DFT results

calcium stannate (CaSnO3), (110)-oriented slab, thickness ≈ 12 Å, indices referred to the ordered cell, Ba substituted for the outermost Ca; PBEsol+D3(BJ) (remark: doubtful: the cells may differ in a second way, such as a distortion that only some of them made, so their differences needn't come from the stated change); electron affinity 2.24 eV
ZrSHBr, Va_Br (q = 0) in a sheet, cell size N_atoms = 48; PBEsol (remark: doubtful); electron affinity 5.55 eV
monoclinic ordered WS1.5Te0.5 [P2/m, monoclinic], two-dimensional crystal, 2-layer stack; rVV10; electron affinity 4.60 eV
Sr2SbBr, (001)-oriented slab, ~10 Å thick ({100} of the parent cubic lattice), outermost Sb replaced by As; HISS; electron affinity 2.06 eV
Hf2ZrTiSe8 [C2/m], sheet, 2 layers; rVV10; electron affinity 5.36 eV
MgSeO3 [Pnma], (100) surface, 11.8 Å film; SCAN; electron affinity 3.23 eV
orthorhombic InAl4P2As3 [Imm2, orthorhombic], (100) facet, thickness t = 4.0 Å; r²SCAN; electron affinity 3.41 eV
MgCd2Se3 [P-3m1], (10-10) surface, 10.3 Å film; N12-SX; electron affinity 4.10 eV